According to WC, HfZrRh2Pd2Ag2 (space group Pmmm) ((1+1) SL) has a power reflection coefficient at 589 nm of 61.87 %, an index of refraction n for 589 nm light of 5.698, a 589 nm extinction coefficient of 3.861, an index of refraction n for 193 nm light of 1.221 and a 193 nm extinction coefficient of 2.021.
According to LDA, ZrTiTe2 (space group P-6m2) ((1+1) SL) has a power reflection coefficient at 589 nm of 43.46 %, an index of refraction n for 589 nm light of 3.317, a 589 nm extinction coefficient of 2.198, an index of refraction n for 193 nm light of 1.654 and a 193 nm extinction coefficient of 2.253.
At the mBEEF level, YLuBiO2 (space group Cmmm) ((1+1) SL) (remark: doubtful) shows a power reflection coefficient at 589 nm of 8.512 %, an index of refraction n for 589 nm light of 1.816 and a 589 nm extinction coefficient of 0.099.
At the SCAN+rVV10 level, NiZnGa (space group P4_2/mmc) shows a power reflection coefficient at 589 nm of 39.98 %, an index of refraction n for 589 nm light of 1.653, a 589 nm extinction coefficient of 1.994, an index of refraction n for 193 nm light of 1.184 and a 193 nm extinction coefficient of 2.121.
According to TM, TaNbPd (space group P4/mbm) ((1+1) SL) has a power reflection coefficient at 589 nm of 61.48 %, an index of refraction n for 589 nm light of 3.162, an index of refraction n for 193 nm light of 1.367 and a 193 nm extinction coefficient of 2.090.
At the EV93 level, potassium sodium niobate (KNaNb2O6) (space group P4mm) ((1+1) SL) shows a power reflection coefficient at 589 nm of 18.15 %, an index of refraction n for 589 nm light of 2.484, a 589 nm extinction coefficient of 0.000, an index of refraction n for 193 nm light of 0.966 and a 193 nm extinction coefficient of 0.618. As measured, Na0.5K0.5NbO3 (alloy, Amm2) has a refractive index of 2.247 (film, at 670 nm, in the basal plane, 298 K, waveguide refractometry).
At the RS-DDH level, AlGaSSe2 (space group Pmm2) (2 + 2 superlattice) shows a power reflection coefficient at 589 nm of 14.91 %, an index of refraction n for 589 nm light of 2.258, a 589 nm extinction coefficient of 0.000, an index of refraction n for 193 nm light of 2.932 and a 193 nm extinction coefficient of 1.449.
According to PBEsol, Zr2Nb2AlGa (space group P4mm) ((1+1) SL) has a power reflection coefficient at 589 nm of 49.51 %, an index of refraction n for 589 nm light of 3.245, a 589 nm extinction coefficient of 2.772, an index of refraction n for 193 nm light of 1.591 and a 193 nm extinction coefficient of 2.049.